First-principles data

Within r²SCAN+U+rVV10, TlNiAsBr6 (P312) is found to have an EFG Vzz (Tl) of -6.06 ×10²¹ V/m², an electric field gradient asymmetry η at the thallium nucleus of 0.00, an EFG Vzz (Ni) of 0.36 ×10²¹ V/m², an electric field gradient asymmetry η at the nickel nucleus of 0.00, a Ni NQCC (absolute value) of 1.41 MHz and a frequency of the uppermost Ni NQR line of 0.707 MHz.
Ni5P2 (Ibam) was studied in DFT-r2SCAN, where its nearest-neighbour bond length d(Ni–P) equals 2.18 Å.
Within DFT-r2SCAN, BaCaPdAg (R3m) is found to have a Drude plasma energy ħΩ_p of 3.42 eV, an rms band velocity at the Fermi level of 5.53 ×10⁵ m/s, an interconnect figure of merit ρλ of 23.9 ×10⁻¹⁶ Ω m², a lowest free-carrier plasma energy of 3.20 eV, a ħω_p (max) of 3.52 eV and a figure of merit ρλ along the optimal transport axis of 23.0 ×10⁻¹⁶ Ω m².
Within DFT-r2SCAN, Sc6Os7Al16 (Fm-3m) is found to have a compression modulus of 151 GPa.
Mg2Zn5Ga3 (Ibam) was studied in DFT-r2SCAN, where its ρ × λ (worst axis) equals 23.6 ×10⁻¹⁶ Ω m².
Within r²SCAN+rVV10 shifted to the HSE06 gap, C10H10Cl4MnN2 (C2/c) is found to have a long-wavelength refractive index of 1.87, an electronic dielectric constant of 3.49, a refractive index at 589 nm of 1.96, a long-wavelength birefringence of 0.308, a birefringence value (Δn) at λ = 589 nm of 0.375 and a direct-transition absorption onset at α = 1 × 10⁴ cm⁻¹ of 1.97 eV.
PuNi4Au (F-43m) was studied in DFT-r2SCAN, where its Pu-6d N(EF) per eV per Pu atom equals 0.16, its Pu-5f N(EF) per eV per Pu atom equals 0.69, its Ni-3d N(EF) per eV per Ni atom equals 0.51 and its Au-5d N(EF) per eV per Au atom equals 0.046.
NaNpTiO6 (P-31c) was studied in DFT-r2SCAN, where its number of electrons in occupied 6d states per Np atom equals 1.6, its occupied Np 6d band centre relative to the VBM equals -3.45 eV, its number of electrons in occupied 5f states per Np atom equals 3.5, its occupied Np 5f band centre relative to the VBM equals -1.93 eV, its number of electrons in occupied 3d states per Ti atom equals 1.9 and its occupied Ti 3d band centre relative to the VBM equals -2.81 eV.